Computed values

Calculations on a short-circuited Pt(111)/wurtzite Al₀.₆₇Sc₀.₃₃N(0001)/Pt(111) capacitor (8 cation planes thick, ordered alloy with zigzag chains of the rarer cation, fcc Pt strained to fit the film, single domain, with 1/3 F added for each outermost cation at its top interface, polarized away from the top interface, at the interface that the polarization points toward) with r2SCAN+rVV10 (remark: not checked against measurements; an interface reacted) yield a surface density of contacts between the film's Al and the electrode's Pt of 10.9 per nm², a shortest Al(film)–Pt(electrode) distance of 2.53 Å, a ⟨d⟩ of Al(film)–Pt(electrode) contacts of 2.71 Å, a surface density of contacts between the film's Sc and the electrode's Pt of 14.5 per nm², a shortest Sc(film)–Pt(electrode) distance of 2.69 Å and a ⟨d⟩ of Sc(film)–Pt(electrode) contacts of 3.14 Å.